{"compound": "OH-terminated amorphous SiO₂ (4.1 OH nm⁻²)", "system": "reaction O-[C2H6ClSi]* + Hf(NMe2)4 → O-Hf(NMe2)3* + [C2H6ClSi]NMe2 (Hf(NMe2)4 = tetrakis(dimethylamido)hafnium) at a full inhibitor layer of dichlorodimethylsilane (bound by SiMe2Cl2 + H* → SiC2H6Cl* + HCl; 2.8 per nm²), less one molecule per cell,, 1.45 nm² surface unit cell", "method": "optB88-vdW//r²SCAN+rVV10", "remark": "not checked against measurements; from a constrained structure, not a true saddle; one patch of a glass that a learned potential made; the slab has a lower form; the true top may be higher", "transition-state energy relative to the separated reactants [eV]": -0.21, "activation energy from the adsorbed state [eV]": 0.89}